{"compound": "4H-SiC", "space_group": "P63mc", "system": "vacancy of C next to a vacancy of C, 4H polytype, charge +1, spin 1/2, on the hexagonal site of C and the quasi-cubic site of C, about Cs symmetry, nucleus: Si with 3 C at 1.87 to 1.91 Å and 1 Si at 2.62 Å, with the most spin, mean of 2 alike", "method": "DD-PBE0 on HSE06 geometries", "remark": "the isotropic part lacks core polarization", "isotropic ²⁹Si hyperfine coupling a [MHz]": -213, "axial ²⁹Si hyperfine coupling b (A∥ = a + 2b) [MHz]": -29.5}
{"compound": "titanium disilicide", "space_group": "No. 70", "system": "substrate-free layer, 0.64 nm thick, parallel to the (001) plane, a < b < c setting, 3 atomic planes, 300 K, I ∥ [1-10]", "method": "RPBE on rescaled r2SCAN geometries", "remark": "not checked against measurements", "ballistic conductance per width (Fermi level shifted by -0.2 eV) [G₀/nm]": 4.42, "ballistic conductance per width (Fermi level shifted by -0.1 eV) [G₀/nm]": 4.40, "ballistic conductance per width (Fermi level shifted by +0.1 eV) [G₀/nm]": 5.22, "ballistic conductance per width (Fermi level shifted by +0.2 eV) [G₀/nm]": 5.14}
{"compound": "two-atom system of uncharged B and Cs in free space", "system": "unrestricted formalism, lowest electronic state obtained", "method": "scalar-relativistic PBE0", "remark": "the basis may hold a barely bound electron too tightly; unlike r2SCAN's", "net number of unpaired spins (0.15 Å apart)": 2}
{"compound": "OH-terminated amorphous TiO2 (4.1 OH nm⁻²)", "system": "reaction O-H* + HfI4 → O-HfI3* + HI, A = 1.46 nm² per cell", "method": "r2SCAN+rVV10", "remark": "not checked against measurements; one patch of a glass that a learned potential made", "reaction energy (from the separated reactants to the adsorbed products) [eV]": -1.79, "reaction energy (from the separated reactants to the separated products) [eV]": -1.26, "desorption energy of the gaseous product [eV]": 0.52}
{"compound": "the gas-phase dissociative electron attachment e⁻ + SiMe3(nPr) → SiMe2(nPr)⁻ + CH3", "method": "r2SCAN-D4//ωB97X-D3(BJ)", "remark": "not checked against measurements", "thermochemical threshold energy at 0 K [eV]": 2.85}
{"compound": "amorphous In-Ga-Zn oxide (In:Ga:Zn = 1:1:4)", "system": "O atom (neighbours Zn at 1.92 Å (which has 4 O), Zn at 1.95 Å (4 O), In at 2.15 Å (6 O); 2.3 Å from the defect) at an O vacancy (charge +2; the missing O was bonded to 2 In, 1 Ga and 1 Zn; nearest metals In at 1.9 Å, Zn at 2.0 Å, Ga at 2.4 Å, In at 2.6 Å and Zn at 3.2 Å)", "method": "DFT-r2SCAN", "remark": "such values missed their lab check; a learned potential made the glass", "quadrupole coupling C_Q of ¹⁷O [MHz]": 5.22, "field-gradient asymmetry η": 0.79}
{"compound": "ruthenium aluminide", "space_group": "No. 221", "system": "Ru–vacancy pair on the Al sublattice", "method": "RPBE", "remark": "the same calculation in r2SCAN missed its lab check on diffusion in compounds; its lowest form is Ru vacancy plus 2 × Ru on Al's site; uses lower magnetic states in which it wasn't relaxed", "effective formation energy (stoichiometric crystal at 300 °C) [eV]": 2.82}
{"compound": "α-quartz SiO2(0001) with 9.7 geminal silanols per nm²", "system": "etch step (*O)SiF3 + HF(g) → *OH + SiF4(g) (HF breaking the last Si-O back bond, with a neighbouring group of the surface as the proton's relay; once the site has reacted with 1 HF), 1.44 nm² cell", "method": "r2SCAN+rVV10", "length of the new O-H bond in the product (shorter of two) [Å]": 0.96, "length of the new O-H bond in the product (longer of two) [Å]": 0.98}
{"compound": "vacant O site near the boundary between non-crystalline SiO2 and non-crystalline InGaZnO4", "system": "1.3 Å into the amorphous SiO2 from interface 2, total charge +1, reaction: among the atoms of Si-H-Si, a step that breaks In-O, Zn-O, Zn-O, O-Si and Si-H and forms In-O, Zn-O, Si-Si and O-H", "method": "HISS + transition-state theory with a kT/h prefactor", "remark": "one path at one site in one model; a more direct path may be much lower; an end point may not be fully relaxed; more than one step, with one saddle converged; not checked against measurements", "log10 of the zero-point-corrected forward rate per second (at 125 °C)": -31.6, "log10 of the zero-point-corrected forward rate per second (at 400 °C)": -13.2}
{"compound": "gas-phase dissociative ionization e⁻ + ZnEt2(AsH3) → ZnEt2⁺ + AsH3 + 2 e⁻", "method": "r2SCAN-D4//ωB97X-D3(BJ)", "remark": "not checked against measurements", "thermochemical threshold energy at 0 K [eV]": 7.92}
{"compound": "molybdenum", "space_group": "No. 229", "system": "vacancy-trapped helium", "method": "r2SCAN+rVV10 on rescaled r2SCAN geometries", "remark": "not checked against measurements", "log10 of the vacancies per host atom needed to trap half of the He (100 °C)": -49.7, "log10 of the vacancies per host atom needed to trap half of the He (400 °C)": -27.3, "log10 of the vacancies per host atom needed to trap half of the He (800 °C)": -16.9}
{"compound": "CH3CHOH(ads) → CH2CHOH(ads) + H(ads) on the Rh(111) surface", "method": "RPBE//rev-vdW-DF2", "remark": "not checked against measurements", "reaction energy (each species adsorbed separately) [eV]": 0.05}
{"compound": "the gas-phase dissociative ionization e⁻ + AlMe2(nBu) → AlMe(nBu)⁺ + CH3 + 2 e⁻", "method": "r2SCAN-D4//ωB97X-D3(BJ)", "remark": "not checked against measurements", "thermochemical threshold energy at 0 K [eV]": 8.97}
{"compound": "Ta(NMe2)5 adsorbed on bare monoclinic ZrO2(-111)", "system": "intact molecule, surface coverage 0.75 nm^-2", "method": "r2SCAN+rVV10", "remark": "not checked against measurements; partly dissociated, with a bond stretched by over 18%", "adsorption energy (negative if bound) [eV]": -2.38}
{"compound": "amorphous phase of In-Ga-Zn-O with 3:1:1 cation stoichiometry", "system": "In atom (bonded to 5 O; to 6 O without the defect; 3.81 Å from the defect) at an O vacancy (charge +2; the missing O was bonded to 3 In and 1 Ga; nearest metals Ga at 2.1 Å, In at 2.5 Å, In at 2.5 Å, In at 2.7 Å and In at 3.3 Å)", "method": "LAK on r2SCAN geometries", "remark": "such values missed their lab check, which had only other elements; a learned potential made the glass", "quadrupole coupling C_Q of ¹¹⁵In [MHz]": 234}
{"compound": "the reaction Ru(cymene)(chd)* → Ru(cyclo[C(CH(CH3)2)CHCHC(CH2)CHCH])(chd)* + H* on Ru(0001) precovered with 5.7 NH per nm²", "system": "1.59 nm² cell, chd: 1,3-cyclohexadiene, cymene: p-cymene", "method": "r2SCAN+rVV10//rev-vdW-DF2", "remark": "the same calculation in rev-vdW-DF2 missed its lab check on clean surfaces' barriers", "activation barrier from the adsorbed reactant [eV]": 0.52}
{"compound": "dipolar dissociation (DD) channel e⁻ + TeCl(NH2) → Cl⁻ + [Te(NH2)]⁺ + e⁻ (gas phase)", "method": "B2GP-PLYP-D3(BJ)//ωB97X-D3(BJ)", "remark": "not checked against measurements; a ground state's spin is unsure", "thermochemical threshold energy at 0 K [eV]": 7.27}
{"compound": "HfF4 adsorbed on Cl-terminated Si(100)-(2×1) with one Cl per dimer atom", "system": "coverage 0.85 per nm², reacted: HfF4Cl (with Cl from the surface, on Si)", "method": "RPBE-D3//r2SCAN+rVV10", "remark": "not checked against measurements; other products may be lower", "reactive adsorption energy from the gas (negative if exothermic) [eV]": -0.16}
{"compound": "amorphous Ga-Zn oxide (Ga:Zn = 1:1)", "system": "Ga atom (neighbours O at 1.78, 1.84 and 1.91 Å; H at 1.67 Å; nearest metal Zn at 2.90 Å; 1.67 Å from the defect) at an O vacancy holding one H (charge -1; as H on metal; the missing O was bonded to 2 Ga and 2 Zn; nearest metals Zn at 1.9 Å, Ga at 2.1 Å, Ga at 2.1 Å, Zn at 2.2 Å and Zn at 3.2 Å)", "method": "LAK ΔSCF on r2SCAN geometries", "remark": "not checked against measurements; a learned potential made the glass; metals trap two of the electrons, and in HSE06 such forms are almost never as stable as charge +1; without the cell's charged background, about 0.2 eV higher per unit of positive charge", "core-level Ga 2p binding-energy shift (relative to its element's mean in the defect-free film) [eV]": 0.16}
{"compound": "Si4O5N2 with an amorphous structure", "system": "one CO molecule, at one cell's bottleneck, in a ring of 7 Si, 1 N and 6 O atoms, centred 2 Å from the nearest atom of the undisturbed glass, closest contact C to N 2.20 Å, at the transition state", "method": "r2SCAN+rVV10", "remark": "a learned potential made the glass; for the intact gas, which may also react with the glass", "harmonic wavenumber of the guest with the glass held still (highest mode) [cm-1]": 2070, "harmonic wavenumber of the guest with the glass held still (2nd highest mode) [cm-1]": 450, "harmonic wavenumber of the guest with the glass held still (3rd highest mode) [cm-1]": 370, "harmonic wavenumber of the guest with the glass held still (4th highest mode) [cm-1]": 240, "harmonic wavenumber of the guest with the glass held still (5th highest mode) [cm-1]": 160}
{"compound": "V_O near the SiO2/4H-SiC(11-20) interface", "system": "a-SiO2 side, 2.0 Å from interface 1, site with 2 Si nearest neighbors", "method": "TASK", "remark": "one site in one model; the defect moves or rebonds away from this site; a nearby site is lower; a lower state of another sort isn't counted; not converged with the cell's size; the same calculation in HSE06 missed its lab check", "transition level above valence band of 4H-SiC (0/-2) [eV]": 2.05}
{"compound": "Si0.5Ge0.5(100)(2×1) with one Cl per dimer atom", "system": "etch step (*Ge)2GeCl2 + HCl(g) → (*Ge)GeCl3 + *GeH (HCl breaking the Ge-Ge back bond; once the site has reacted with 1 Cl2), at a site where one Ge atom starts bonded to Cl at 2.14, Cl at 2.25, Ge at 2.43, Ge at 2.53 Å, 1.22 nm² cell", "method": "RPBE//r2SCAN+rVV10", "remark": "r2SCAN+rVV10 missed its lab check on barriers; includes the strain of a crowded layer; one random arrangement of the alloy", "activation barrier (from the adsorbed state) [eV]": 1.35, "transition-state energy (relative to the separated reactants) [eV]": 1.21, "reverse barrier [eV]": 1.24}
{"compound": "Cu2O(100) with 5.6 bridging OH per nm² (a model of copper's native oxide)", "system": "reaction O-H* + MoF6 → O-MoF5* + HF, 1.43 nm² cell", "method": "r2SCAN+rVV10", "Bader charge of the reacting O atom at the transition state [e]": -1.17, "Bader charge of the reacting H atom at the transition state [e]": 0.68, "Bader charge of the reacting Mo atom at the transition state [e]": 2.83, "Bader charge of the reacting F atom at the transition state [e]": -0.74}
{"compound": "gas-phase ligand exchange Ru(CH3)Cp(CO)2 + Si2H6 → RuHCp(CO)2 + CH3SiH2SiH3", "method": "PW6B95-D3(BJ)//ωB97X-D3(BJ)", "remark": "not checked against measurements; part of the path wasn't followed, so the barrier may be higher", "activation enthalpy at 298 K (from separated reactants, singlet path) [kJ/mol]": 168.1}